Simulation summary

## AlInPSb (space group P3m1, trigonal), (11-20) face, thickness t = 8.5 Å
r²SCAN results
ionization potential: 5.37 eV

## KCN (space group Pmmn, orthorhombic), S(N), substituted fraction x = 1/8
PBEsol results
net spin moment of the cell: 1 μB
largest spin moment on one atom: 0.329 μB

## Pd5SnSi (space group P4/mmm), Al substituting for Si, 1 in 4
r²SCAN results
lattice constant a: 3.991 Å
lattice constant c: 6.919 Å
mean distance from the doped site to its 8 nearest neighbours: 2.488 Å
change in volume per atom: 0.621 %

## HfZrAuAg (space group P4mm), (110) surface, 12.2 Å film
HSEsol results
remark: doubtful: it includes the strain energy of another functional's geometry
surface energy: 1.78 J/m2

## Y4AsSe3 (space group Pm-3m, cubic), neutral v(As), 32-atom host supercell, chemical potentials taken from the elemental phases
PET-OMat-S (machine-learned potential) results
formation energy: 3.56 eV

## Cu5PdY6 (space group Cmmm, orthorhombic)
PET-OMAD-S (machine-learned potential) results
remark: without LO-TO splitting
highest zone-center phonon: 172 cm-1

## Cu12Pt3Rh (space group P4/mmm, tetragonal)
TPSS results
density of states within about 0.4 eV of the Fermi level: 0.586 states/eV per atom

## breyite (CaSiO3) (space group P-1)
LDA results
calculated widest gap near the Fermi level: 4.751 eV
calculated gap between filled and empty levels: 4.751 eV

## Al4Co2TaTi (space group P4mm, tetragonal), vanadium-for-Ta substitution, substituted fraction x = 1/4
HSE06 results
density of states within about 0.4 eV of the Fermi level: 0.424 states/eV per atom

## Na3As-type Na3P, (10-10) face, thickness t = 4.3 Å
PBEsol results
surface energy: 0.48 J/m2

## Pd2Au3Cu (space group C2/m), Co substituting for Pd (site 1 of 3), 1 in 12
r²SCAN results
density of states within about 0.4 eV of the Fermi level: 0.386 states/eV per atom
spin polarisation near the Fermi level: -12.46 %

## SnGe (space group P-4m2, tetragonal), P(Ge) (next to 2 Ge and 2 Sn), substituted fraction x = 1/16
MACE-MPA-0 (machine-learned potential) results
substitution energy: 0.10 eV

## Pt2ZrSr (space group P4/mmm, tetragonal)
optB86b-vdW results
density of states within about 0.2 eV of the Fermi level: 0.559 states/eV per atom
mean Fermi velocity: 4.612 10⁵ m/s

## RhCr8 (space group I4/mmm, tetragonal), neutral N(i), supercell of 27 atoms
r²SCAN results
density of states within about 0.4 eV of the Fermi level: 0.955 states/eV per atom

## CrLiSe2 (space group R-3m, rhombohedral)
HISS results
calculated band gap: 1.59 eV

## Al4AgLaGe2 (space group R-3m, rhombohedral)
HSE06 results
density of states within about 0.2 eV of the Fermi level: 0.183 states/eV per atom

## Al3Cu7Ag2 (space group Imm2, orthorhombic), (010) face, thickness t = 11.1 Å
PBEsol results
surface energy: 1.88 J/m2

## BNbO4 (space group F-43m, cubic), P(O), substituted fraction x = 1/16
optB86b-vdW results
net spin moment of the cell: 1 μB
largest spin moment on one atom: 0.333 μB

## ZrCa2O4 (space group Pbam, orthorhombic), P(O) (5-fold site), substituted fraction x = 1/16
r²SCAN results
substitution energy: 7.97 eV

## InIrO4 (space group P21/c, monoclinic)
r²SCAN results
lattice constant a: 5.711 Å
lattice constant b: 4.694 Å
lattice constant c: 5.534 Å

## W6Ta5Hf (space group Immm, orthorhombic), (001) face, thickness t = 20.5 Å
HSE06 results
calculated band gap: 0.00 eV

## CaPdNi3B (space group P6/mmm), Ga substituting for B, 1 in 6
HSE06 results
substitution energy: 1.46 eV

## W3Ta (space group Immm, orthorhombic), (010) face, thickness t = 6.7 Å
r²SCAN results
surface energy: 3.49 J/m2

## Pb5SnS3Te3 (space group Cm, monoclinic)
mBJ results
onset of strong absorption (10 per μm): 1.796 eV
reflectance at 589 nm: 49.81 %
refractive index at 589 nm: 5.443
extinction coefficient at 589 nm: 1.367
refractive index at 193 nm: 0.963
extinction coefficient at 193 nm: 1.721